Fe5Sn (Cmmm) was studied in DFT-r2SCAN, where its net moment equals 2.23 μB per atom.